{"compound": "rock-salt LaS", "space_group": "Fm3̄m", "system": "at the r2SCAN equilibrium geometry", "method": "r²SCAN + Boltzmann transport with a constant mean free path", "remark": "this method missed its lab check; without dispersion, so weakly bound layers or chains may lie too far apart", "ordinary Hall effect (OHE) coefficient at 295 K (weak field, negative for electrons) [×10⁻¹⁰ m³/C]": -2.69}
{"compound": "HfVP", "space_group": "Pnma", "system": "r2SCAN structure, axes b < a < c", "method": "PBEsol + Boltzmann transport with a constant mean free path", "remark": "the same calculation in r2SCAN missed its lab check; a component's sign depends on the scattering that is assumed", "ordinary RH (B ∥ a, B → 0, 295 K) [×10⁻¹⁰ m³/C]": -0.416, "ordinary low-field Hall coefficient RH for B ∥ b at 295 K (negative for electrons) [×10⁻¹⁰ m³/C]": 1.65, "initial slope dρ_H/dB of the ordinary Hall resistivity at 295 K for B ∥ c (negative if electron-like) [×10⁻¹⁰ m³/C]": -4.51, "direction-averaged initial slope dρ_H/dB of the ordinary Hall resistivity at 295 K (negative if electron-like) [×10⁻¹⁰ m³/C]": -1.09}
{"compound": "Au₂Ge₂Sr", "space_group": "I4/mmm", "system": "at the r2SCAN equilibrium geometry", "method": "LAK + Boltzmann transport with a constant mean free path", "remark": "the same calculation in r2SCAN missed its lab check", "ordinary RH (B ∥ a, B → 0, 295 K) [×10⁻¹⁰ m³/C]": 1.33, "initial slope dρ_H/dB of the ordinary Hall resistivity at 295 K for B ∥ c (negative if electron-like) [×10⁻¹⁰ m³/C]": -2.44, "direction-averaged initial slope dρ_H/dB of the ordinary Hall resistivity at 295 K (negative if electron-like) [×10⁻¹⁰ m³/C]": 0.074}
{"compound": "LiPdH", "space_group": "P4/mmm", "system": "r2SCAN structure", "method": "r²SCAN + SOC + Boltzmann transport with a constant relaxation time", "remark": "the same calculation in r2SCAN missed its lab check on Hall coefficients for a constant mean free path; a component's sign depends on the scattering that is assumed", "ordinary RH (B ∥ a, B → 0, 295 K) [×10⁻¹⁰ m³/C]": -1.60, "initial slope dρ_H/dB of the ordinary Hall resistivity at 295 K for B ∥ c (negative if electron-like) [×10⁻¹⁰ m³/C]": 3.05, "direction-averaged initial slope dρ_H/dB of the ordinary Hall resistivity at 295 K (negative if electron-like) [×10⁻¹⁰ m³/C]": -0.049}
{"compound": "Ge₂Ni", "space_group": "Cmce", "system": "r2SCAN-relaxed structure, c < b < a", "method": "r²SCAN + Boltzmann transport with a constant mean free path", "remark": "this method missed its lab check; the bands' parts of the mean Hall coefficient nearly cancel, so unequal scattering could change even its sign", "ordinary RH (B ∥ a, B → 0, 295 K) [×10⁻¹⁰ m³/C]": 4.12, "ordinary low-field Hall coefficient RH for B ∥ b at 295 K (negative for electrons) [×10⁻¹⁰ m³/C]": -1.11, "initial slope dρ_H/dB of the ordinary Hall resistivity at 295 K for B ∥ c (negative if electron-like) [×10⁻¹⁰ m³/C]": -1.61, "direction-averaged initial slope dρ_H/dB of the ordinary Hall resistivity at 295 K (negative if electron-like) [×10⁻¹⁰ m³/C]": 0.465}
{"compound": "Ca₂N", "space_group": "R3̄m", "system": "at the r2SCAN equilibrium geometry", "method": "PBEsol + Boltzmann transport with a constant mean free path", "remark": "the same calculation in r2SCAN missed its lab check; without dispersion, so weakly bound layers or chains may lie too far apart; so anisotropic that a polycrystal's value can lie far from the mean", "ordinary RH (B ∥ a, B → 0, 295 K) [×10⁻¹⁰ m³/C]": -2.43, "initial slope dρ_H/dB of the ordinary Hall resistivity at 295 K for B ∥ c (negative if electron-like) [×10⁻¹⁰ m³/C]": -4.42, "direction-averaged initial slope dρ_H/dB of the ordinary Hall resistivity at 295 K (negative if electron-like) [×10⁻¹⁰ m³/C]": -3.09}
{"compound": "Mg", "space_group": "I4/mmm", "system": "at the r2SCAN equilibrium geometry", "method": "r²SCAN + Boltzmann transport with a constant mean free path", "remark": "this method missed its lab check; in the main functional it relaxed into a higher symmetry; the lattice has imaginary phonons at 295 K in one or more functionals; the bands' parts of the mean Hall coefficient nearly cancel, so unequal scattering could change even its sign", "ordinary RH (B ∥ a, B → 0, 295 K) [×10⁻¹⁰ m³/C]": -0.290, "initial slope dρ_H/dB of the ordinary Hall resistivity at 295 K for B ∥ c (negative if electron-like) [×10⁻¹⁰ m³/C]": -0.293, "direction-averaged initial slope dρ_H/dB of the ordinary Hall resistivity at 295 K (negative if electron-like) [×10⁻¹⁰ m³/C]": -0.291}
{"compound": "Ba2Pd5Ge4", "space_group": "Cmce", "system": "r2SCAN structure, axes c < a < b", "method": "PBEsol + Boltzmann transport with a constant mean free path", "remark": "the same calculation in r2SCAN missed its lab check; so anisotropic that a polycrystal's value can lie far from the mean", "ordinary RH (B ∥ a, B → 0, 295 K) [×10⁻¹⁰ m³/C]": -0.903, "ordinary low-field Hall coefficient RH for B ∥ b at 295 K (negative for electrons) [×10⁻¹⁰ m³/C]": 4.41, "initial slope dρ_H/dB of the ordinary Hall resistivity at 295 K for B ∥ c (negative if electron-like) [×10⁻¹⁰ m³/C]": 1.78, "direction-averaged initial slope dρ_H/dB of the ordinary Hall resistivity at 295 K (negative if electron-like) [×10⁻¹⁰ m³/C]": 1.76}